{"compound": "solid Os(cod)(C7H7F) (C7H7F has SMILES Cc1ccc(F)cc1)", "system": "molecular crystal, space group P21/c, 4 formula units per primitive cell, hypothetical packing copied from the Ru analogue, an ordered model of a disordered crystal", "method": "rev-vdW-DF2", "average Os-C bond distance [Å]": 2.213, "shortest intermolecular carbon–hydrogen contact distance [Å]": 2.59, "minimum intermolecular H–H distance [Å]": 2.19, "minimum intermolecular C–C distance [Å]": 3.49}